{"compound": "HfO2", "space_group": "Pca21", "system": "Ti on Hf's site next to Zr on Hf's site, charge +1, spin 1/2, about C1 symmetry, nucleus: Zr with 7 O at 2.01 to 2.51 Å, part of the defect, 4.68 Å from the atom with the most spin", "method": "DD-PBE0 on HSE06 geometries", "remark": "a lower, rearranged state exists; the electron may be partly the host's own", "Voronoi atomic spin population ρ [electrons]": 0.001}
{"compound": "Cl_O in amorphous In-Ga-Zn-O (In:Ga:Zn = 1:1:4)", "system": "site average", "method": "r2SCAN + transition-state theory", "remark": "a learned potential made the glass; not checked against measurements; a lower hop is often missed; one hop doesn't show how mobile it is", "lg of the lowest-barrier Cl migration-hop rate in s⁻¹, charge +1, at 100 °C": -4.9, "lg of the lowest-barrier Cl migration-hop rate in s⁻¹, charge +1, at 250 °C": 0.2, "lg of the lowest-barrier Cl migration-hop rate in s⁻¹, charge +1, at 400 °C": 3.0}